GGA-PBEsol run on karrooite (MgTi₂O₅) (space group No. 63) finished: enthalpy of formation = -3.10 eV/atom; vs measured: formation enthalpy -2509.3 kJ/mol (298 K, solution calorimetry)
SevenNet-l3i5 (machine-learned potential) run on romarchite (SnO), two-dimensional structure, layer count 1 (remark: doubtful: it includes the strain energy of another functional's geometry) finished: enthalpy of formation = -1.24 eV/atom
SevenNet-l3i5 (machine-learned potential) run on NiCdZnSn (space group No. 156) finished: enthalpy of formation = -0.07 eV/atom
WC run on TaNbP₂O₁₀ (space group No. 99) finished: enthalpy of formation = -2.54 eV/atom
GGA-PBE run on ordered Cd₀.₅Zn₀.₅S (space group No. 160) finished: enthalpy of formation = -0.71 eV/atom
MACE-MPA-0 (machine-learned potential) run on Ta₂O₅ (space group No. 8) finished: enthalpy of formation = -2.97 eV/atom; vs measured: Ta2O5 (phase not stated): formation enthalpy -2047 kJ/mol (298 K)
LDA run on tetragonal SrRuO₃ (space group No. 140) (remark: doubtful: it includes the strain energy of another functional's geometry) finished: enthalpy of formation = -2.37 eV/atom
SevenNet-0 (machine-learned potential) run on GaAl₃PAs₃ (space group No. 8) finished: enthalpy of formation = -0.50 eV/atom